First-principles data

formula  symmetry  system  method  remark  result
La6AgIn5  -  (010)-oriented slab, about 8 Å thick ({110} on the underlying cubic axes)  PBEsol  -  electron work function 3.44 eV
Ta4Nb5  P-3m1, #164  (10-10) face, 4.0 Å film  HSE06  -  electron work function 3.90 eV
Ba2PtAl  R3m, #160  -  PBEsol  -  mean atomic volume 36.8 Å³/atom
Ge2SeO3  P2_1, #4  -  MACE-MPA-0 (machine-learned potential)  -  E_form -1.33 eV/atom
Fe2CrCSn  P4/mmm, #123  -  MACE-MPA-0 (machine-learned potential)  -  bulk modulus 157 GPa
CdZn3Se2Te2  R3m, #160  (11-20) face, 10.5 Å film  r²SCAN  -  calculated E_gap 1.92 eV
Ta2IrAl3  P6_3/mmc, #194  -  r2SCAN+D3(BJ)-ATM+SOC  doubtful: it includes the strain energy of another functional's geometry  E_form -0.66 eV/atom
In3P2As  C2, #5  -  PBEsol  doubtful: the gap is so narrow that the bands may be inverted  average electron effective mass 0.02 mₑ
ZnGeTe  P3m1, #156  -  PBEsol  -  density of states N(E) averaged over approximately E_F ± 0.4 eV 0.382 states/eV per atom
Cs2Rb2Na8As3P  Fmm2  -  r²SCAN  -  formation energy referenced to the Pmm2 phases of CsRbNa4As2 and CsRbNa4P2 0.366 meV atom⁻¹
Nb3Bi  Pm-3n  Sb substituting for Bi, 1 in 8  r²SCAN  -  unit-cell parameter a 5.342 angstrom; mean dopant-site bond length (CN = 12) 2.956 angstrom; ΔV/V (per-atom volumes) -0.502 %
Ta6WMo  I4/mmm, #139  (100) face, 11.4 Å film  HSE06  -  electron work function 4.88 eV
Ta4NbN5  Cm, #8  Hf_Ta (site 3 of 4), 1 in 12  r2SCAN+SOC  -  density of states N(E) averaged over approximately E_F ± 0.4 eV 0.224 states/eV per atom
Na2NiGaF7  Imma  Cd substituting for Na (site 1 of 2), 1 in 8  N12  not the ground state; doubtful: the moment doesn't fit the electron count, so bands are partly filled on this k-mesh  calculated largest energy gap near the Fermi level 1.245 eV; calculated energy gap between occupied and unoccupied states 0.000 eV
cubic Laves phase NbCr2  -  Ni_Nb, 1 in 8  r2SCAN+SOC  -  density of states N(E) averaged over approximately E_F ± 0.4 eV 0.941 states/eV per atom
Cs2KI3  -  (11-20) film, about 10 Å thick ({110} on the underlying cubic axes), with Rb for the outermost Cs  r²SCAN  -  EA 1.47 eV
W3Ni2N  P4_132, #213  -  PBEsol+DMFT  -  highest long-lived on-site d-electron moment in the paramagnetic (PM) phase 0.071 μB; instantaneous d-shell moment (maximum over sites) 1.061 μB
CsRbOsO4  I-4, #82  -  PBEsol  -  calculated E_gap 1.34 eV
Y4RuNi3  P4/mmm, #123  (110) face, 4.7 Å film  r2SCAN+rVV10  -  density of states N(E) averaged over approximately E_F ± 0.2 eV 0.818 states/eV per atom
LiNbO3-type ZnSnO3  R3c, #161  Cd_Sn, 1 in 8  LDA+U  -  net spin magnetic moment per cell 1.993 μB; maximum local spin moment 0.198 μB
CdHg3ZnS5  Cm, #8  Hg_S⁰ (site 1 of 5), 30-atom cell, from the pure elements  MS-PBEl  doubtful: it includes the strain energy of another functional's geometry  defect formation energy 3.66 eV
PrCd2  P6/mmm, #191  (10-10) face, 8.8 Å film  PBEsol  -  avg. NN distance r_NN 3.010 angstrom; extent of the slab's atomic coordinates along the surface normal 7.512 angstrom; min. internuclear distance 2.933 angstrom
FeGa2Al6  -  (10-10)-oriented slab, about 12 Å thick (on the ordered crystal's own axes), with In for the outermost Al  r²SCAN  -  magnetization M 0.10 μ_B/atom
CuAl5  Pmmm, #47  -  MACE-MPA-0 (machine-learned potential)  without LO-TO splitting  highest-frequency Γ mode without LO–TO splitting 286 cm-1